{"formula": "AlN", "case": "Mn on the Al site, charge 0, spin 2, about C3v symmetry, nucleus: Mn with 4 N at 1.91 to 1.99 Å, part of the defect and with the most spin", "xc": "DD-PBE0 on HSE06 geometries", "remark": "transition-metal guests' couplings missed their lab check; the orbital term is left out, and may be large", "⁵⁵Mn isotropic hyperfine coupling constant [MHz]": -102, "⁵⁵Mn anisotropic hyperfine coupling b (A∥ = a + 2b) [MHz]": -31.9}
{"formula": "ordered Hf₀.₅Zr₀.₅O₂", "sg": "Pc", "case": "Mn on the Hf site, polar orthorhombic phase, Hf and Zr in alternate (001) planes, charge 0, spin 3/2, about C1 symmetry, nucleus: Mn with 6 O at 1.85 to 2.06 Å, part of the defect and with the most spin", "xc": "PBEsol on HSE06 geometries", "remark": "transition-metal guests' couplings missed their lab check; the orbital term is left out, and may be large", "⁵⁵Mn isotropic hyperfine coupling constant [MHz]": -117, "⁵⁵Mn anisotropic hyperfine coupling b (A∥ = a + 2b) [MHz]": 6.64}
{"formula": "GaN", "case": "defect pair of interstitial Be and Mn on the Ga site, charge +2, spin 2, about Cs symmetry, nucleus: Mn with 4 N at 1.93 to 2.21 Å, part of the defect and with the most spin", "xc": "PBEsol on HSE06 geometries", "remark": "transition-metal guests' couplings missed their lab check; the orbital term is left out, and may be large", "⁵⁵Mn isotropic hyperfine coupling constant [MHz]": -68.9, "⁵⁵Mn anisotropic hyperfine coupling b (A∥ = a + 2b) [MHz]": -19.9}